DFT results

The reaction EtOH → OEt* + H* (by O-H scission; EtOH = ethanol) on hydroxylated monoclinic ZrO2(-111) facet bearing 4.5 bridging OH groups per square nanometer (1.33 nm² surface unit cell) was studied in r2SCAN+rVV10, where its transition-state Bader charge of the reacting Zr atom equals 2.67 e and its transition-state Bader charge of the reacting H atom equals 0.64 e.